DFT results

[PBEsol on r²SCAN+rVV10 geometries] free-standing HfO2 slab (parent phase: tetragonal P42/nmc, orientation: (101), cation layers: 6), a × b × c = 3.6 × 3.6 × 5.2 Å for indexing, 2 H2O on each face, 2 La_Hf and 1 V_O in a 45 Å² surface cell, dopants in the central cation layers (remark: not checked against measurements; the doped film is only metastable; sensitive to the arrangement of H; its sign can depend on which middle layer the dopants took): change on doping in the vacuum-level step (face with the higher vacuum level before doping minus face with the lower vacuum level before doping) = -0.58 eV
[HSE06 on r²SCAN geometries] amorphous oxide of In and Ga in the atomic ratio 1:5, Ga atom (bonded to 4 O; 3.17 Å from the defect) at interstitial H (charge -1; as H on metal; nearest metals Ga at 1.7 Å, Ga at 1.8 Å, Ga at 2.7 Å, Ga at 3.2 Å and Ga at 3.2 Å) (remark: such values missed their lab check; a learned potential made the glass; usually not the lowest form at this charge): quadrupole coupling C_Q of ⁷¹Ga = -23.7 MHz
[ωB97X-D3(BJ)] gaseous Co(CO)(NO)(NMe3)⁻, doublet, anion of: carbonyl(nitrosyl)(trimethylamine)cobalt: Hirshfeld spin population on the nitrosyl ligand = 1.60, Hirshfeld spin population on the trimethylamine ligand = 0.06
[rev-vdW-DF2] the reaction SiH2Cl2* → SiHCl2* + H* on Si-terminated Mo3Si(110) precovered with 3.7 PF3 per nm², 1.35 nm² cell (remark: this method missed its lab check on clean surfaces' barriers; the layer rearranges into a higher form than its reference, and a lower one may exist): reverse activation barrier from the separately adsorbed products = 0.37 eV, energy of the transition state relative to the gas-phase reactant = -0.62 eV, energy of the transition state less that on the clean surface, both relative to the gas = 0.79 eV
[DD-r²SCAN] diamond cubic Si (#227), defect pair of Sb at a substitutional site and a native Si interstitial, M_tot = 0 μ_B at q = +3, M_tot = 1 μ_B at q = +2, metastable state at q = +2 (remark: the pair isn't bound at some charges): mass-weighted displacement ΔQ between the charge states (+3/+2) = 2.84 amu^½ Å, largest displacement of an atom between the charge states (+3/+2) = 0.48 Å
[r²SCAN] non-crystalline Ga2O3, O atom (bonded to 3 Ga; 3.66 Å from the defect) at an O vacancy (charge +2; the missing O was bonded to 3 Ga; nearest metals Ga at 1.9 Å, Ga at 2.2 Å, Ga at 2.9 Å, Ga at 3.0 Å and Ga at 3.2 Å) (remark: not checked against measurements; a learned potential made the glass; includes a lasting rearrangement of the glass; without the cell's charged background, about 0.2 eV higher per unit of positive charge; with the core hole its sign may differ): initial-state O 1s binding-energy shift (relative to its element's mean in the defect-free film) = 0.17 eV, initial-state O 1s binding-energy shift (relative to the same atom without the defect) = 0.21 eV
[r²SCAN+rVV10] adsorption structure of HfI4 on unterminated cubic TaN(100), distorted, adsorbed without dissociation, 0.65/nm² (remark: distant slab atoms move, so it may depend on the cell's size; the thin slab distorts; the surface is metastable, as it has a lower form): net Bader charge on the adsorbate = -0.52 e, work function change on adsorption = 0.35 eV
[LAK ΔSCF on r²SCAN geometries] monoclinic HfO2(001) film with Ti3AlC(001) top and bottom electrodes, O atom (bonded to 2 Hf at 2.01 to 2.02 Å and 1 Ti at 2.13 Å; 2.9 Å from the defect's centre; 2.1 Å into the monoclinic HfO2(001) from the electrode's outer plane) at interstitial C (0.5 Å outside the electrode's outer plane) in a stack (remark: atoms' shifts narrowly missed their lab check; one small model of the interface; the stack's own moments are left out): core-level O 1s binding-energy shift (relative to the same atom without the defect) = -0.15 eV